Simulation summary

Formula  Symmetry  System  Functional  Remark  Result
zirconium disilicide (ZrSi2)  Cmcm  bound Cl–vacancy pair, with the vacancy on the Si site,, energetically most favorable Si site, Cl adjacent to 10 Si and 4 Zr, including the cost of creating the vacancy, HCl as Cl source with H2 as by-product, elemental Si reference  r2SCAN meta-GGA  not checked against measurements  solution energy without ZPE correction 2.03 eV; ZPE-corrected solution energy 2.01 eV
trinickel silicide (Ni3Si)  Pm-3m  Re substituting for Ni (ReNi), chemical potentials bounded by the elemental phases or spontaneous vacancy formation, competing compounds not considered  optB86b-vdW on r²SCAN geometries  not checked against measurements  defect formation energy of dissolved Re, Ni-rich chemical potentials, bulk Re reference 1.62 eV; defect formation energy of dissolved Re, Si-rich chemical potentials, bulk Re reference 1.02 eV
titanium monocarbide (TiC)  Fm-3m  Li substituting for Ti (LiTi)  r2SCAN meta-GGA  not checked against measurements  solution energy of Li relative to bulk Li and bulk Ti 6.02 eV
dipalladium silicide (Pd2Si)  P-62m  Nb substituting for Si (NbSi), lowest-energy inequivalent site  r2SCAN meta-GGA  not checked against measurements  solution energy of Nb relative to bulk Nb and bulk Si 1.99 eV
niobium(IV) carbide (NbC)  Fm-3m  Si substituting for C (SiC)  PBEsol on r²SCAN geometries  not checked against measurements; the ideal crystal is unstable in this method  heat of solution of silicon (references: bulk Si, diamond-phase carbon) 3.07 eV
nickel (Ni)  Fm-3m  interstitial B (B_i), ferromagnetic, lowest-energy site, B coordinated by 6 Ni, referenced to B2H6 with H2 released  PBEsol on rescaled RPBE geometries  the same calculation in RPBE missed its lab check on heats of solution  solution energy without ZPE correction 0.22 eV; heat of solution with the ZPE correction calculated in RPBE -0.09 eV
TaSi2  P6222  interstitial Be  RPBE on r²SCAN geometries  not checked against measurements  dissolution energy of Be, referenced to bulk Be 1.72 eV
molybdenum monophosphide (MoP)  P-6m2  Au substituting for Mo (AuMo), chemical potentials bounded by the elemental phases or spontaneous vacancy formation, competing compounds not considered  PBEsol on r²SCAN geometries  not checked against measurements  defect formation energy of dissolved Au, Mo-rich chemical potentials, bulk Au reference 3.59 eV; defect formation energy of dissolved Au, P-rich chemical potentials, bulk Au reference 2.07 eV
OsAl  Pm-3m  Ca on Al's site  RPBE on r²SCAN geometries  not checked against measurements  solution energy of Ca relative to bulk Ca and bulk Al 3.73 eV
NiSi2  Fm-3m  Co on Ni's site  optB86b-vdW on r²SCAN geometries  not checked against measurements  solution energy of Co relative to bulk Co and bulk Ni -0.65 eV
additional rhenium atom in the amorphous Ru46W28N26 matrix  -  geometry-optimized from the largest cavities, site average  RPBE on r²SCAN geometries  not checked against measurements; a learned potential made the glass; an estimate, as the glass settled further at some sites  dissolution energy relative to bulk Re 1.06 eV
a-Al3O3N  -  one N2 molecule, lowest-energy site in one cell, centered 1.58 Å from the nearest atom of the pristine glass, shortest contact N–Al 2.13 Å  r²SCAN+rVV10  not checked against measurements; a learned potential made the glass; bonds of the glass change; for the intact gas, which may also react with the glass  solution energy E_sol (gas-phase reference, negative = bound) 1.62 eV; E_sol(with ZPE) − E_sol(without ZPE) 0.08 eV
hafnium mononitride (HfN)  Fm-3m  bound Ar–vacancy pair, with the vacancy on the N site,, Ar neighbors: 6 Hf + 12 N, incl. vacancy formation energy, μ(Ar) from Ar(g), μ(N) from elemental N  PBEsol on rescaled r²SCAN geometries  not checked against measurements  solution energy without ZPE correction 12.59 eV; impurity solution energy after r2SCAN zero-point correction 12.63 eV
Ta4N3  I4/mmm  Pd on N's site, vacancy-ordered rock-salt structure, the lowest of the inequivalent sites  RPBE on r²SCAN geometries  not checked against measurements  heat of solution of palladium (references: bulk Pd, N2) 6.10 eV
Ta4N5  I4/m  Ge substituting for N (GeN), lowest-energy inequivalent site  RPBE on r²SCAN geometries  not checked against measurements  heat of solution of germanium (references: bulk Ge, N2) 4.90 eV
additional lithium atom in the amorphous Ti42Si8N50 matrix  -  geometry-optimized from the largest cavities, site average  PBEsol on r²SCAN geometries  not checked against measurements; a learned potential made the glass; the glass settled further at some sites  dissolution energy relative to bulk Li -1.10 eV
gold (Au)  Fm-3m  substitutional Rh (RhAu)  r2SCAN meta-GGA  not checked against measurements  dissolution energy of Rh, referenced to bulk Rh 0.36 eV
niobium subnitride (Nb2N)  P-31m  bound O–vacancy pair, with the vacancy on the Nb site,, relative to the vacancy-free host, O adjacent to 5 Nb and 2 N, H2O as O source and H2 as by-product, pure Nb as reservoir for the removed Nb  r2SCAN meta-GGA  not checked against measurements  solution energy without ZPE correction 1.53 eV; ZPE-corrected solution energy 1.31 eV
tantalum mononitride (TaN)  P-6m2  interstitial Mg (Mg_i)  r2SCAN meta-GGA  not checked against measurements  dissolution energy of Mg, referenced to bulk Mg 10.13 eV
AlTi2N  P63/mmc  interstitial Pt (Pt_i)  r2SCAN meta-GGA  not checked against measurements  dissolution energy of Pt, referenced to bulk Pt 0.14 eV
WC  P-6m2  P trapped at a vacancy of W, P next to 3 C and 1 W, including the vacancy's formation, P taken from P2 gas, removed W referred to the pure element  PBEsol on rescaled r²SCAN geometries  not checked against measurements  solution energy without ZPE correction 4.28 eV; impurity solution energy after r2SCAN zero-point correction 4.31 eV
molybdenum mononitride (MoN)  Pnma  bound Cl–vacancy pair, with the vacancy on the Mo site,, Cl in a Mo vacancy surrounded by 5 Mo and 6 N, N host atoms displaced from ideal sites, vacancy creation included, Cl supplied from Cl2 gas, removed Mo to pure Mo  r²SCAN+rVV10 on rescaled r²SCAN geometries  not checked against measurements; the defect's cell may have distorted, which slightly raises its energy  solution energy without ZPE correction 4.69 eV; impurity solution energy after r2SCAN zero-point correction 4.73 eV
dititanium nitride (Ti2N)  P42/mnm  Sb substituting for N (SbN)  r2SCAN meta-GGA  not checked against measurements  heat of solution of antimony (references: bulk Sb, N2) 9.04 eV
tantalum metal (Ta)  Im-3m  substitutional Sb (SbTa)  RPBE on r²SCAN geometries  not checked against measurements  dissolution energy of Sb, referenced to bulk Sb -0.14 eV
an extra Co atom in amorphous Ge2As3Se5  -  charge +2, Fermi level at mid-gap, mean over cells' lowest sites  DD-PBE0 on r²SCAN geometries  not checked against measurements; a learned potential made the glass; the guest binds to a flaw of the glass in some cells  E_sol (ref. free Co atom) -3.33 eV
Ru2Al3  I4/mmm  interstitial B, most stable site, B next to 2 Al and 4 Ru, B taken from B2H6 with release of H2  RPBE on rescaled r²SCAN geometries  not checked against measurements  solution energy without ZPE correction 1.05 eV; impurity solution energy after r2SCAN zero-point correction 0.75 eV
interstitial Sc in amorphous BN with sp²-hybridized bonding  -  charge state +2, EF at midgap, averaged over the lowest-energy site of each cell  PBEsol on r²SCAN geometries  not checked against measurements; the glass is a bond-switching model; charge or spin leaves the guest in some cells; the guest binds to a flaw of the glass in some cells; the glass settled further in some cells; this method may prefer other sites  dissolution energy relative to bulk Sc -2.53 eV; E_sol (ref. free Sc atom) -7.06 eV
tantalum diboride (TaB2)  P6/mmm  In substituting for B (InB)  RPBE on r²SCAN geometries  not checked against measurements  solution energy of In relative to bulk In and bulk B 8.13 eV
additional rhodium atom in the amorphous GeS2 matrix  -  charge state +2, EF at midgap, averaged over the lowest-energy site of each cell  PBEsol on r²SCAN geometries  not checked against measurements; a learned potential made the glass; the guest binds to a flaw of the glass in some cells; an electronic state is unsure; charge or spin leaves the guest in some cells; the glass settled further in some cells  dissolution energy relative to bulk Rh 1.25 eV; E_sol (ref. free Rh atom) -5.42 eV
a-Ta3N5  -  one Ar atom, lowest-energy site in one cell, centered 2.82 Å from the nearest atom of the pristine glass, shortest contact Ar–N 2.90 Å  r²SCAN on r²SCAN+rVV10 geometries  not checked against measurements; a learned potential made the glass  solution energy E_sol (gas-phase reference, negative = bound) 0.42 eV
ordinary-density a-SiO2 from a bond-switching model, with one extra Ni atom  -  charge state +1, EF at midgap, averaged over the lowest-energy site of each cell  DD-PBE0 on r²SCAN geometries  not checked against measurements; the glass is a bond-switching model  E_sol (ref. free Ni atom) -2.16 eV
iridium monosilicide (IrSi)  Pnma  Pt substituting for Ir (PtIr)  RPBE on r²SCAN geometries  not checked against measurements  solution energy of Pt relative to bulk Pt and bulk Ir -0.29 eV